Calculated properties

Ga2GeO5 [Cmcm], O_i defect by r2SCAN with HSE06 band edges => (2+/3+) charge transition level above the VBM 0.80 eV, (2+/3+) charge transition level below the CBM 3.75 eV, (1+/2+) charge transition level above the VBM 1.27 eV, (1+/2+) charge transition level below the CBM 3.27 eV, (0/1+) charge transition level above the VBM 1.81 eV, (0/1+) charge transition level below the CBM 2.74 eV
ordered MgTe0.5Se0.5 [Cm], V_Te defect, 2a (0.67, 0, 0.53) by r2SCAN+rVV10 with HSE06 band edges (remark: further charges may be stable) => (0/2+) charge transition level above the VBM 1.50 eV, (0/2+) charge transition level below the CBM 1.51 eV, (1−/0) charge transition level above the VBM 2.87 eV, (1−/0) charge transition level below the CBM 0.14 eV
Sr2BN2F [Pnma], H_i defect by r2SCAN with HSE06 band edges => (1−/1+) charge transition level above the VBM 2.19 eV, (1−/1+) charge transition level below the CBM 1.55 eV
Zr2Pt2GaBi [I-42d], V_Bi defect by DD-RSH-CAM => (3−/2−) charge transition level above the VBM 1.05 eV, (3−/2−) charge transition level below the CBM 0.01 eV
Mg5SeS4 [I4/mmm], Li on Mg's site, site 2a at 0 0 0 by DD-RSH-CAM (remark: further charges may be stable) => (1−/1+) charge transition level above the VBM 0.51 eV, (1−/1+) charge transition level below the CBM 3.60 eV
HgBeSe2 [I-42d], Eu on Hg's site by r2SCAN with HSE06 band edges => (0/1+) charge transition level above the VBM 0.54 eV, (0/1+) charge transition level below the CBM 1.32 eV
beta-NaFeO2-type cadmium germanium nitride, Pr_Cd defect by r2SCAN with HSE06 band edges (remark: 4f levels left out) => (0/1+) charge transition level above the VBM 2.25 eV, (0/1+) charge transition level below the CBM 0.02 eV
beta-Ga2O3 [C2/m], Be on Ga's site next to a vacancy of Ga by HSE06 (remark: Be_Ga–v_Ga(-4) may not be converged; Be_Ga–v_Ga can rearrange into a lower defect) => (4−/3−) charge transition level above the VBM 2.54 eV, (4−/3−) charge transition level below the CBM 1.65 eV